Calculated properties

| Crystal | Space group | Method | Result |
|---|---|---|---|
| Hf2Ta4Al3C3 | C2/c, No. 15 | r2SCAN | formation enthalpy -0.7 eV atom⁻¹ |
| CsTl2Sc3F12 | R-3m | HSE06 | calculated energy gap 6.5 eV |